Calculated properties

1. Mg2CdSnSe4 (Pmm2), on the lattice of Mg2PbSnSe4: DFT-LDA density of states within about 0.2 eV of the Fermi level 0.097 states/eV per atom
2. CoPd (Pmma), -1.5% biaxial strain in the (001) plane: DFT (PBEsol) volume 12.5 Å³/atom